Computed values

r2SCAN+rVV10 run on Ba5Sc2NbO9Br2 (P4mm) finished: mean surface energy of the equilibrium shape = 0.43 J/m², share of the equilibrium shape on its main form of face = 72 %, flatness of the equilibrium shape = 4.56, elongation of the equilibrium shape = 1, formation energy of a 5 nm particle = -3.141 eV per atom
r2SCAN+rVV10 run on RbSeS (P-1) finished: mean surface energy of the equilibrium shape = 0.21 J/m², share of the equilibrium shape on its main form of face = 28 %, flatness of the equilibrium shape = 1.01, elongation of the equilibrium shape = 1.3, sphericity of the equilibrium shape = 0.90, formation energy of a 5 nm particle = -0.728 eV per atom
r²SCAN run on MnZnSb (P2₁/m) finished: mean surface energy of the equilibrium shape = 0.65 J/m², share of the equilibrium shape on its main form of face = 42 %, flatness of the equilibrium shape = 1.4, elongation of the equilibrium shape = 1.04, sphericity of the equilibrium shape = 0.88, formation energy of a 5 nm particle = -0.022 eV per atom
r2SCAN+rVV10 run on In3AsTe3 (I-43m) finished: mean surface energy of the equilibrium shape = 0.49 J/m², flatness of the equilibrium shape = 1, elongation of the equilibrium shape = 1, sphericity of the equilibrium shape = 0.95, formation energy of a 5 nm particle = -0.249 eV per atom